Computed values

DFT (PBEsol) gives SrMoW5S8 (strontium molybdenum tungsten sulfide) [P1] (at 5 GPa) a density of electronic states g(E) within roughly 0.4 eV on either side of the Fermi level of 0.461 states/eV per atom.

optPBE-vdW predicts that Ag5Co2S4Br [Imm2] has a density of electronic states g(E) within roughly 0.4 eV on either side of the Fermi level of 0.430 states/eV per atom and a largest atomic spin magnetic moment of 1.479 μB.

HSE06+D3(BJ) predicts that HfSnSe2Te2 [P3m1] has a density of electronic states g(E) within roughly 0.4 eV on either side of the Fermi level of 0.123 states/eV per atom.

DFT (PBEsol) predicts that the Cr-Ni-Al compound CrNi2Al3 [P4/mmm] (remark: not the ground state) has a density of electronic states g(E) within roughly 0.4 eV on either side of the Fermi level of 0.636 states/eV per atom and a largest atomic spin magnetic moment of 1.853 μB.

HSE06 hybrid DFT predicts that CrSnS2 (chromium tin sulfide) [R-3m] (spins 120° spiral) has a density of electronic states g(E) within roughly 0.4 eV on either side of the Fermi level of 0.184 states/eV per atom, a largest atomic spin magnetic moment of 2.731 μB and an energy relative to the ferromagnetically initialized state of -1.189 meV per Cr atom.

r2SCAN meta-GGA gives the Sc-Nb-Co compound ScNb3Co8 [R3m] (on the lattice of ScZr3Co8) a density of electronic states g(E) within roughly 0.4 eV on either side of the Fermi level of 1.012 states/eV per atom, a spin polarisation near the Fermi level of -12.94 % and a largest atomic spin magnetic moment of 1.651 μB.

r2SCAN meta-GGA predicts that PtPdCo6Si4 (platinum palladium cobalt silicide) [Pm] has a density of electronic states g(E) within roughly 0.4 eV on either side of the Fermi level of 0.479 states/eV per atom, a spin polarisation near the Fermi level of -35.73 % and a largest atomic spin magnetic moment of 1.345 μB.

DFT (PBEsol) gives Pd3NiSn2Sb6 (palladium nickel tin antimonide) [R-3] (+1.5% biaxial strain in the (10-10) plane) a density of electronic states g(E) within roughly 0.4 eV on either side of the Fermi level of 0.436 states/eV per atom, a strain energy E_s of 2.700 meV per atom and a mean biaxial stress (tension positive) of 1.350 GPa.

DFT (PBEsol) gives MgIr2N6 [Cmmm] (on the lattice of MgIr2O6) a density of electronic states g(E) within roughly 0.4 eV on either side of the Fermi level of 0.597 states/eV per atom.

r2SCAN+rVV10 predicts that Ge3Sc2Se3Te3 [R3m] (+3.6% biaxial strain in the (0001) plane) has a density of electronic states g(E) within roughly 0.4 eV on either side of the Fermi level of 0.269 states/eV per atom, a strain energy E_s of 19.43 meV per atom and a mean biaxial stress (tension positive) of 3.138 GPa.

AM05 gives TiMnCo4Si2 (titanium manganese cobalt silicide) [P4/nmm] a density of electronic states g(E) within roughly 0.4 eV on either side of the Fermi level of 0.585 states/eV per atom, a spin polarisation near the Fermi level of 5.49 % and a largest atomic spin magnetic moment of 3.039 μB.

HSE06 hybrid DFT gives ZrCoSi (zirconium cobalt silicide) [Pnma] (-1.5% biaxial strain in the (100) plane) a density of electronic states g(E) within roughly 0.4 eV on either side of the Fermi level of 0.452 states/eV per atom, a strain energy E_s of 7.797 meV per atom and a mean biaxial stress (tension positive) of -5.889 GPa.

MS2 gives the Ba-Pb compound BaPb3 [R-3m] (-0.8% biaxial strain in the (0001) plane) a density of electronic states g(E) within roughly 0.4 eV on either side of the Fermi level of 0.489 states/eV per atom.

SG4 gives the Co-Au-Cu-Bi compound CoAuCuBi3 [P-3m1] (on the lattice of CoAuCuSn3) a density of electronic states g(E) within roughly 0.4 eV on either side of the Fermi level of 0.530 states/eV per atom.

HISS predicts that chromium titanium aluminum carbide (TiCr2AlC2) [P63/mmc] (-2% uniaxial strain along [0001]) has a density of electronic states g(E) within roughly 0.4 eV on either side of the Fermi level of 0.189 states/eV per atom, a spin polarisation near the Fermi level of -10.34 % and a largest atomic spin magnetic moment of 2.291 μB.

r2SCAN meta-GGA predicts that ordered Sc4.5In1.5N [P-3m1] has a density of electronic states g(E) within roughly 0.4 eV on either side of the Fermi level of 0.797 states/eV per atom.

rev-vdW-DF2 predicts that LuGeTe4 [Cmc21] (at 1.5 GPa) has a density of electronic states g(E) within roughly 0.4 eV on either side of the Fermi level of 0.423 states/eV per atom.

r2SCAN meta-GGA gives Sc6PSb5 [C2/m] a density of electronic states g(E) within roughly 0.4 eV on either side of the Fermi level of 0.174 states/eV per atom.

r2SCAN meta-GGA gives the Au-Pd-Sn-Bi compound Au2Pd2SnBi [Cmcm] a density of electronic states g(E) within roughly 0.4 eV on either side of the Fermi level of 0.444 states/eV per atom.

rev-vdW-DF2 gives HfMoSn2Se8 (hafnium molybdenum tin selenide) [C2/m] a density of electronic states g(E) within roughly 0.4 eV on either side of the Fermi level of 0.499 states/eV per atom, a spin polarisation near the Fermi level of 7.54 % and a largest atomic spin magnetic moment of 0.427 μB.

r2SCAN meta-GGA gives the Ru-Cu-Al compound RuCu3Al8 [C222] a density of electronic states g(E) within roughly 0.4 eV on either side of the Fermi level of 0.374 states/eV per atom.

v2-sregTM gives Sn2Cu5S7 (tin copper sulfide) [C2] (+2.4% biaxial strain in the (100) plane) a density of electronic states g(E) within roughly 0.4 eV on either side of the Fermi level of 0.410 states/eV per atom.

r2SCAN+rVV10 gives Ba2MnNbO6 (barium manganese niobium oxide) [Fm-3m] (spins alternating (111) planes) a density of electronic states g(E) within roughly 0.4 eV on either side of the Fermi level of 0.270 states/eV per atom and a largest atomic spin magnetic moment of 3.714 μB.

r2SCAN+rVV10+SOC predicts that molybdenum(IV) sulfide (MoS2) [Pa-3] (at 2 GPa) has a density of electronic states g(E) within roughly 0.4 eV on either side of the Fermi level of 0.153 states/eV per atom, a largest atomic spin magnetic moment of 2.069 μB, a largest orbital moment magnitude on any atom of 0.028 μB and a relative enthalpy (1T phase taken as zero) of 172.6 meV per atom.